r2SCAN+rVV10 gives amorphous Si-Ba-B-O-N (cation ratio Si:Ba:B = 56:34:10, N/(N+O) = 0.25) (remark: a learned potential made the glass) an electronic dielectric constant of 2.97 and a static dielectric constant of 9.57.
r2SCAN+rVV10 gives amorphous As–Sb–Se (42 at.% As, 6 at.% Sb and 52 at.% Se) (remark: a learned potential made the glass) an electronic dielectric constant of 9.15 and a static dielectric constant of 13.3.
r2SCAN+rVV10 predicts that amorphous SiLaTiZrOx (Si:La:Ti:Zr = 65:18:11:6) (remark: a learned potential made the glass) has an electronic dielectric constant of 2.90 and a static dielectric constant of 9.15.
r2SCAN+rVV10 predicts that amorphous Zr-Sr-Al-La-O-N (cation ratio Zr:Sr:Al:La = 45:33:17:5, N/(N+O) = 0.38) (remark: a learned potential made the glass) has an electronic dielectric constant of 4.58 and a static dielectric constant of 18.2.
r2SCAN+rVV10 gives amorphous ZrSiSrOx (Zr:Si:Sr = 60:27:13) (remark: a learned potential made the glass) an electronic dielectric constant of 3.74 and a static dielectric constant of 15.7.
r2SCAN+rVV10 gives amorphous Si-Ba-La-O-N (cation ratio Si:Ba:La = 70:20:10, N/(N+O) = 0.16) (remark: a learned potential made the glass) an electronic dielectric constant of 2.95 and a static dielectric constant of 9.88.
r2SCAN+rVV10 predicts that amorphous As20In8Se46Te26 (remark: a learned potential made the glass) has an electronic dielectric constant of 10.8 and a static dielectric constant of 20.1.
r2SCAN+rVV10 predicts that amorphous Nb55Si45 oxide (remark: a learned potential made the glass; the cells have voids) has an electronic dielectric constant of 3.27 and a static dielectric constant of 10.4.
r2SCAN+rVV10 predicts that amorphous BiPbOx (Bi:Pb = 58:42) (remark: a learned potential made the glass) has an electronic dielectric constant of 5.25 and a static dielectric constant of 25.6.
r2SCAN+rVV10 predicts that amorphous In92Hf8 oxide (remark: a learned potential made the glass) has an electronic dielectric constant of 4.48 and a static dielectric constant of 16.8.
r2SCAN+rVV10 gives amorphous La-Hf-O-N (cation ratio La:Hf = 92:8, N/(N+O) = 0.08) (remark: a learned potential made the glass) an electronic dielectric constant of 4.57 and a static dielectric constant of 28.8.
r2SCAN+rVV10 predicts that amorphous SnGaZnOx (Sn:Ga:Zn = 51:39:10) (remark: a learned potential made the glass) has an electronic dielectric constant of 4.00 and a static dielectric constant of 13.3.
r2SCAN+rVV10 predicts that amorphous titanium tellurium oxide (Ti₀.₈₅Te₀.₁₅O₂) (remark: a learned potential made the glass) has an electronic dielectric constant of 5.40 and a static dielectric constant of 28.8.
r2SCAN+rVV10 gives amorphous Ga61Sn29Hf10 oxide (remark: a learned potential made the glass) an electronic dielectric constant of 3.90 and a static dielectric constant of 13.5.
r2SCAN+rVV10 predicts that an amorphous solid of 9.2% Na2O, 10.9% K2O, 12.3% BaO, 8.1% Al2O3, 2.4% SiO2, 57.2% P2O5 by moles (remark: a learned potential made the glass) has an electronic dielectric constant of 2.31 and a static dielectric constant of 6.16.
r2SCAN+rVV10 predicts that amorphous Si–Te (44 at.% Si and 56 at.% Te) (remark: a learned potential made the glass) has an electronic dielectric constant of 9.49 and a static dielectric constant of 12.4.